Simulation summary

crystal & space group & case & method & remark & result \\
\hline
GaN(10-10) facet whose top Ga atoms each carry one OH and whose top N atoms each carry one H & - & etch step *Ga + *NH2 + HF(g) → *Ga-F + NH3(g) (HF turning NH2 into NH3; once the site has reacted with 1 HF), in-plane cell area of 0.99 nm² & r²SCAN+rVV10 & the saddle covers only a later part of the step & Ga-F distance at the transition state (a bond that the reaction forms) 3.41 Å; N-H distance at the transition state (a bond that the reaction forms) 1.89 Å; F-H distance at the transition state (a bond that the reaction breaks) 0.95 Å; N-Ga distance at the transition state (a bond that the reaction breaks, shorter of two) 2.00 Å; N-Ga distance at the transition state (a bond that the reaction breaks, longer of two) 3.39 Å; lower bound on the transition state's imaginary frequency 317 cm-1 \\
zinc-blende SiGe & F-43m & Pt on Si's site, an ordered alloy, net spin 1 μB at charge -1 and 0 μB at charge -2 & DD-r²SCAN & the same atoms are lower as another defect; the spin is unsure; such values missed their lab check & vertical photoionization energy (electron release from charge -2) 0.16 eV; vertical emission energy if radiative (hole capture at charge -2) 0.94 eV \\
a single Cu adatom on Cu(111) with Si in a quarter of its top layer & - & - & RPBE & the same calculation in r2SCAN+rVV10 missed its lab check on metal adatoms; the added element's arrangement is assumed & adsorption energy from the free atom (negative if bound) -2.310 eV \\
bimolecular oxidative-addition reaction between Mo(C6H6)(CO)2(g) and NH3(g) producing MoH(C6H6)(NH2)(CO)2(g) & - & - & ωB97X-D3(BJ) & - & activation entropy at 298 K and 1 bar (from separated reactants, singlet path) -145.8 J/(mol K); zero-point contribution to the activation enthalpy (from separated reactants, singlet path) -4.6 kJ/mol \\
amorphous SiO2 surface with 4.1 OH groups per square nanometer & - & reaction O-H* + SiHCl3 → O-SiCl3* + H2 (first ligand exchange), simulation cell of area 1.45 nm² & HSE06-D3(BJ)//r²SCAN+rVV10 & not checked against measurements; one patch of a glass that a learned potential made & adsorption energy before reaction (negative if bound) -0.78 eV; reaction energy (from the separated reactants to the separated products) -1.07 eV; reaction energy (from the separated reactants to the separated products, at the best site found) -1.39 eV; reaction energy (from the separated reactants to the adsorbed products, before desorption) -1.13 eV; desorption energy of the gaseous product 0.06 eV \\
cubic CoSi2 & Fm-3m & freestanding nanowire (growth direction [110], diameter 0.46 nm), 5 atoms/cell, cell formula Co2Si3 & r²SCAN & magnetic here, unlike the bulk, perhaps spuriously & mean change in bond length on relaxing from the ideal cut -5.4 %; largest distance between nuclei across the wire 4.2 Å \\
Si2N2O & Cmc21 & Al on Si's site next to a vacancy of N, charge +1, spin 1/2, about C1 symmetry, nucleus: N with 3 Si at 1.69 to 1.74 Å, 1.69 Å from the atom with the most spin & DD-PBE0 on HSE06 geometries & this charge is never the stable one; not fully relaxed & isotropic ¹⁴N hyperfine coupling a 13.0 MHz; axial ¹⁴N hyperfine coupling b (A∥ = a + 2b) 2.86 MHz; quadrupole coupling eQVzz/h of ¹⁴N -2.28 MHz; net spin on the atom (in its Voronoi cell) 0.053 electrons \\
an O vacancy with added H near the interface of amorphous Al2O3 on amorphous InGaZn4O7 & - & 2.2 Å into the amorphous InGaZn4O7 from interface 1 & TASK & one site in one model; shallow levels aren't counted; the passivant doesn't stay bonded at the defect; includes a wider rearrangement of the stack; its depth differs with its charge & stable charge with the Fermi level at the VBM of amorphous InGaZn4O7 3 e; stable charge with the Fermi level at the CBM of amorphous InGaZn4O7 1 e \\